First-principles data

With Boltzmann equation in r2SCAN+U, we obtain for MnSiO3 (P21/c) a κ_C/(κ_P + κ_C) at T = 300 K (r2SCAN+U phonon BTE) of 18.00 % and a mean relative phonon linewidth at 300 K (r2SCAN+U) of 2.4 %.
Calculations on NiBaF₄ (#36) with Boltzmann equation in r2SCAN+U yield a κ_C/(κ_P + κ_C) at T = 300 K (r2SCAN+U phonon BTE) of 22.99 % and an average phonon linewidth-to-frequency ratio at 300 K from the Boltzmann transport equation with r2SCAN+U of 6.54 %.
Calculations on RaMn₂O₉As₂ (#5) with Boltzmann equation in r2SCAN+U yield a κ_C/(κ_P + κ_C) at T = 300 K (r2SCAN+U phonon BTE) of 6.79 % and an average phonon linewidth-to-frequency ratio at 300 K from the Boltzmann transport equation with r2SCAN+U of 1.89 %.
Calculations on CuCr2O4 (I41/amd) with Boltzmann equation in r2SCAN+U yield a κ_C/(κ_P + κ_C) at T = 300 K (r2SCAN+U phonon BTE) of 7.65 % and an average phonon linewidth-to-frequency ratio at 300 K from the Boltzmann transport equation with r2SCAN+U of 2.56 %.
Calculations on α-V₂Cu₃O₈ with Boltzmann equation in r2SCAN+U yield a κ_C/(κ_P + κ_C) at T = 300 K (r2SCAN+U phonon BTE) of 15.00 % and an average phonon linewidth-to-frequency ratio at 300 K from the Boltzmann transport equation with r2SCAN+U of 3.90 %.
Calculations on MgFe(CO3)2 (R-3) with Boltzmann equation in r2SCAN+U yield a κ_C/(κ_P + κ_C) at T = 300 K (r2SCAN+U phonon BTE) of 3.14 % and an average phonon linewidth-to-frequency ratio at 300 K from the Boltzmann transport equation with r2SCAN+U of 1.27 %.
With Boltzmann equation in r2SCAN+U, we obtain for CrVMoO7 (P-1) a κ_C/(κ_P + κ_C) at T = 300 K (r2SCAN+U phonon BTE) of 19.08 % and an average phonon linewidth-to-frequency ratio at 300 K from the Boltzmann transport equation with r2SCAN+U of 2.94 %.
With Boltzmann equation in r2SCAN+U, we obtain for WSi2O6 (C2/c) a κ_C/(κ_P + κ_C) at T = 300 K (r2SCAN+U phonon BTE) of 6.76 % and a mean relative phonon linewidth at 300 K (r2SCAN+U) of 1.8 %.
With Boltzmann equation in r2SCAN+U, we obtain for V₂Si₂O₇ (#2) a κ_C/(κ_P + κ_C) at T = 300 K (r2SCAN+U phonon BTE) of 5.68 % and an average phonon linewidth-to-frequency ratio at 300 K from the Boltzmann transport equation with r2SCAN+U of 2.19 %.
With Boltzmann equation in r2SCAN+U, we obtain for MnAsO₄ (#14) a κ_C/(κ_P + κ_C) at T = 300 K (r2SCAN+U phonon BTE) of 15.38 % and an average phonon linewidth-to-frequency ratio at 300 K from the Boltzmann transport equation with r2SCAN+U of 2.67 %.
With Boltzmann equation in r2SCAN+U, we obtain for FeB₂O₄ (#2) a κ_C/(κ_P + κ_C) at T = 300 K (r2SCAN+U phonon BTE) of 3.00 % and a mean relative phonon linewidth at 300 K (r2SCAN+U) of 1.1 %.
With Boltzmann equation in r2SCAN+U, we obtain for O'3-NiNaO₂ a κ_C/(κ_P + κ_C) at T = 300 K (r2SCAN+U phonon BTE) of 1.23 % and an average phonon linewidth-to-frequency ratio at 300 K from the Boltzmann transport equation with r2SCAN+U of 1.59 %.